DFT results

Task: estimate the r²SCAN+rVV10 result for a shorted capacitor of polar (Pca21) Hf0.5Zr0.5O2 (001) on Ti-ended TiN(111) and under Au(111) (8 cation planes thick, ordered alloy, rock-salt TiN and fcc Au strained to fit the film, abrupt single-domain model, polarization counted from cubic fluorite, polarized toward the top interface, at the interface that the polarization points away from) (remark: not checked against measurements; an electrode reconstructed).
Answer: interfacial Hf–Ti contact density (Hf in the film, Ti in the electrode) 13.9 per nm², smallest interatomic separation between film-side Hf and electrode-side Ti 2.99 Å and average Hf(film)–Ti(electrode) contact distance 3.50 Å